Computed values

We ran r2SCAN+U on SnV2WO8 (space group No. 65) and found that its density is 6.66 g/cm³. We ran DFT (r2SCAN) on YCuO3 (space group No. 185) and found that its density is 5.46 g/cm³. When SeAt (space group No. 2) is calculated with r2SCAN+rVV10, the density is 5.81 g/cm³ and the formation energy with spin-orbit coupling is 0.010 eV/atom. When TiFeIrIn (space group F-43m) is calculated with DFT (r2SCAN), the density is 11.1 g/cm³. We ran DFT (r2SCAN) on InCr4Se8 (space group F-43m) and found that its density is 5.32 g/cm³. We ran r2SCAN+U on Sr2FeMoO6 (space group No. 14) and found that its density is 5.69 g/cm³. Experimentally, Sr2FeMoO6 (double perovskite, P4/mmm) has a density of 5714 kg/m³. We ran DFT (r2SCAN) on Y2Au3Zn6 (space group P-62m) and found that its density is 9.36 g/cm³. When Zr4ZnSnC2 (space group P-6m2) is calculated with DFT (r2SCAN), the density is 6.76 g/cm³. When BaAgInGe2 (space group No. 119) is calculated with DFT (r2SCAN), the density is 6.82 g/cm³. We ran DFT (r2SCAN) on Sn3BrF5 (space group No. 14) and found that its density is 5.01 g/cm³. We ran r2SCAN+rVV10 on Y7C2Bi3 (space group No. 65) and found that its density is 7.15 g/cm³. We ran DFT (r2SCAN) on Ca2SiO3Cl2 (space group I4/m) and found that its density is 2.82 g/cm³. We ran DFT (r2SCAN) on Ca2Pd4Sn3Bi (space group No. 115) and found that its density is 7.71 g/cm³. When Ce2H2IBr3 (space group No. 156) is calculated with r2SCAN+rVV10, the density is 5.24 g/cm³. We ran r2SCAN+rVV10 on C10H8AgN3O2 (space group No. 13) and found that its density is 2.19 g/cm³. When Ta2CSb2 (space group No. 166) is calculated with r2SCAN+rVV10 (remark: elastically unstable), the density is 10.5 g/cm³. We ran r2SCAN+U on Y2ScVO6 (space group No. 146) and found that its density is 5.00 g/cm³. We ran DFT (r2SCAN) on Cu2ZnF8 (space group P4/mcc) and found that its density is 4.42 g/cm³. We ran DFT (r2SCAN) on SrTiRuO6 (space group P2) and found that its density is 4.51 g/cm³. We ran r2SCAN+rVV10 on Ba2CaPd4Bi3 (space group No. 115) and found that its density is 8.68 g/cm³. When Ba2P2O7 (space group No. 38) is calculated with DFT (r2SCAN), the density is 4.12 g/cm³. In the lab, Ba2P2O7 (phase not stated) shows a density of 3.9 g/cm³ (293 K). We ran r2SCAN+U on K2UCl5 (space group No. 62) and found that its density is 3.62 g/cm³. When SrLaCuSeS2 (space group Cmcm) is calculated with r2SCAN+rVV10 (remark: elastically unstable), the density is 4.84 g/cm³. We ran DFT (r2SCAN) on CrPt5As (space group No. 123) and found that its density is 16.6 g/cm³. When ScIr2Al2 (space group P4/mbm) is calculated with DFT (r2SCAN), the density is 10.5 g/cm³. We ran r2SCAN+rVV10 on Ta6O13(TeO3)2 (space group No. 176) (remark: elastically unstable) and found that its density is 7.90 g/cm³. We ran r2SCAN+rVV10 on Cs3Bi3USe8 (space group No. 166) and found that its density is 5.95 g/cm³. When CrSi2-type WAl2 is calculated with DFT (r2SCAN), the density is 8.67 g/cm³. When YScCr2O8 (space group F222) is calculated with r2SCAN+U, the density is 4.09 g/cm³. We ran r2SCAN+U on Ba2CuZnMn2F14 (space group No. 15) and found that its density is 4.94 g/cm³. When BaYZn4 (space group No. 191) is calculated with DFT (r2SCAN), the density is 5.65 g/cm³. When U2PN2 (space group No. 164) is calculated with DFT (r2SCAN), the density is 10.8 g/cm³.